r2SCAN+rVV10 predicts that NiAs-type magnesium polonide(112̄0) [P6₃/mmc] has a specific surface energy of 0.49 J m⁻².
r2SCAN with the gap of HSE06, with independent particles predicts that tetragonal BaBi₃BrO₄Se [P4/nmm] has an extinction coefficient κ of the film at a wavelength of 248 nm of 1.56 and a film n at 248 nm of 3.03.